Simulation summary

[r2SCAN] YZrCl2, sheet: density of states within about 0.2 eV of the Fermi energy = 0.770 states/eV per atom
[PBEsol] wurtzite aluminum phosphide: unit-cell edge length a = 3.865 Å, c-axis lattice parameter = 6.345 Å, ρ = 2.345 g/cc, average nearest-neighbour interatomic distance = 2.369 Å, minimum distance from Al to any other atom = 2.369 Å [experimental value: AlP (cubic, F-43m): density 2.4 g/cm³ (300 K)]